{"compound": "SrCaMg4P2As2", "space_group": "Cm", "method": "DFT-r2SCAN", "remark": "doubtful", "conduction-band effective mass [m_e]": 0.40}
{"compound": "Cs4RbAgO2Te", "space_group": "No. 123", "method": "GAM", "conduction-band effective mass [m_e]": 0.42}
{"compound": "CsRbLi2Br4", "space_group": "No. 38", "method": "MS1", "conduction-band effective mass [m_e]": 0.42}
{"compound": "LiAcPb2Se4", "space_group": "No. 139", "method": "TASK", "conduction-band effective mass [m_e]": 0.19}
{"compound": "BaPb5Sr2Ta4O18", "space_group": "No. 174", "method": "r2SCAN+rVV10", "conduction-band effective mass [m_e]": 1.18}
{"compound": "LaPtSb", "space_group": "No. 216", "method": "DFT-PBEsol", "remark": "doubtful: the gap is so narrow that the bands may be inverted", "conduction-band effective mass [m_e]": 0.03}
{"compound": "CaInO2I", "space_group": "No. 12", "method": "DFT (LDA)", "conduction-band effective mass [m_e]": 0.29}
{"compound": "K3RbSeTe", "space_group": "No. 160", "method": "DFT-r2SCAN", "conduction-band effective mass [m_e]": 0.33}
{"compound": "Cd4BeTe5", "space_group": "No. 160", "method": "DFT-r2SCAN", "conduction-band effective mass [m_e]": 0.12}
{"compound": "Mo2SSe2Te", "space_group": "No. 160", "method": "MS0", "conduction-band effective mass [m_e]": 0.60}
{"compound": "KIrF6", "space_group": "R-3m", "method": "DFT-HSE06", "remark": "doubtful", "conduction-band effective mass [m_e]": 6.31}
{"compound": "La2YCuO6", "space_group": "No. 10", "method": "MS-PBEl", "remark": "doubtful", "conduction-band effective mass [m_e]": 1.94}
{"compound": "Cu2SiS2Se", "space_group": "Imm2", "method": "v2-sregTM", "conduction-band effective mass [m_e]": 0.34}
{"compound": "YLuNi2Sb2", "space_group": "No. 115", "system": "(1+1) SL", "method": "MVS", "remark": "doubtful", "conduction-band effective mass [m_e]": 0.72}
{"compound": "Na2Li4AcScP4", "space_group": "C2/m", "method": "r2SCAN+rVV10", "remark": "doubtful", "conduction-band effective mass [m_e]": 0.55}
{"compound": "Al7PSb6", "space_group": "No. 119", "method": "DFT-HSE06", "conduction-band effective mass [m_e]": 0.27}
{"compound": "MgCN2", "space_group": "No. 166", "method": "DFT (LDA)", "conduction-band effective mass [m_e]": 0.88}
{"compound": "RbKMg2Sb2", "space_group": "P4mm", "method": "DFT-r2SCAN", "conduction-band effective mass [m_e]": 0.29}
{"compound": "BaZnOTe", "space_group": "No. 186", "method": "MS0", "conduction-band effective mass [m_e]": 0.19}
{"compound": "PbMg5Se6", "space_group": "No. 12", "method": "DFT-PBEsol", "conduction-band effective mass [m_e]": 0.39}
{"compound": "ZrSe2S6", "space_group": "No. 12", "method": "r2SCAN+D3(BJ)", "conduction-band effective mass [m_e]": 0.24}
{"compound": "In3GaAl2N6", "space_group": "No. 156", "method": "rev-vdW-DF2", "conduction-band effective mass [m_e]": 0.09}
{"compound": "Ga4GeSb2Se", "space_group": "No. 121", "method": "DFT-r2SCAN", "conduction-band effective mass [m_e]": 0.03}
{"compound": "Zn2HfSiO6", "space_group": "No. 146", "method": "r2SCAN+D3(BJ)-ATM", "conduction-band effective mass [m_e]": 0.38}